DFT results

Q: What does HSE06 ΔSCF on r²SCAN+rVV10 geometries give for an I atom (bonded to Si) of intact adsorbed SiH2I2 on hydroxylated wurtzite ZnO(0001) (5.6 bridging OH/nm²) (surface concentration Γ = 0.92 nm⁻²) (remark: not checked against measurements; the slab has an unscreened polarization field; at best metastable, as a reacted form is lower; a bond of the surface opens)?
A: The E$_B$(I 3d5/2) − E$_B$(I 3d5/2, I bonded to Si in SiH$_2$I$_2$ gas) is -3.34 eV.

Task: estimate the r²SCAN ΔSCF on r²SCAN+rVV10 geometries result for an I atom (bonded to 4 Ta of the surface; one of 2 alike) of reacted SiH2I2 (split into SiH (on Ta), H (on Ta) and 2 × I (on Ta)) on bare Ta(110) (coverage 0.81 per nm²) (remark: not checked against measurements; other products may be lower).
Answer: ΔBE(I 3d5/2) vs. I bonded to Si in SiH$_2$I$_2$(g) (adsorbate-free surface work function Φ added) -1.32 eV, I 3d5/2 BE shift, initial-state part (adsorbate-free surface WF added, reference: I bonded to Si in gas-phase SiH$_2$I$_2$) 1.49 eV and I 3d5/2 BE shift due to final-state effects, referenced to I bound to Si in SiH$_2$I$_2$ vapor (WF of the adsorbate-free surface added to the BE) -2.81 eV

Q: What does HSE06 ΔSCF on r²SCAN+rVV10 geometries give for an I atom (bonded to Zr of the surface) of intact adsorbed SiH2I2 on clean monoclinic ZrO$_2$(-111) slab (surface concentration Γ = 0.75 nm⁻²) (remark: not checked against measurements; partly dissociated, with a bond stretched by over 18%; at best metastable, as a reacted form is lower)?
A: The E$_B$(I 3d5/2) − E$_B$(I 3d5/2, I bonded to Si in SiH$_2$I$_2$ gas) is -2.44 eV.

Q: What does PBEsol ΔSCF on r²SCAN+rVV10 geometries give for an I atom (bonded to Co and Si of the surface) of reacted TiI4 (split into I3Ti (on Co and Si) and I (on Co and Si)) on Si-terminated bare CoSi$_2$(111) surface (outermost trilayer Si-Co-Si) (surface concentration Γ = 0.91 nm⁻²) (remark: not checked against measurements; other products may be lower)?
A: The core-level I 3d5/2 binding-energy shift (relative to I bonded to Ti in gaseous titanium tetraiodide, after adding the adsorbate-free surface's work function) is -1.43 eV.

Task: estimate the HSE06 ΔSCF on r²SCAN+rVV10 geometries result for an I atom (bonded to In of the surface) of reacted SiH2I2 (split into H2ISi (on In and P) and I (on In)) on pristine InP(110) (surface concentration Γ = 0.68 nm⁻²) (remark: not checked against measurements; other products may be lower).
Answer: E$_B$(I 3d5/2) − E$_B$(I 3d5/2, I bonded to Si in SiH$_2$I$_2$ gas) -2.89 eV

Q: What does PBEsol ΔSCF on r²SCAN+rVV10 geometries give for an I atom (in I3Ti; bonded to Ti, and to 2 Hf of the surface) of reacted TiI4 (split into I3Ti (on Hf and O) and I (on Hf)) on bare monoclinic HfO2(-111) (coverage 0.76 per nm²) (remark: not checked against measurements; other products may be lower)?
A: The core-level I 3d5/2 binding-energy shift (relative to I bonded to Ti in gaseous titanium tetraiodide) is -1.36 eV.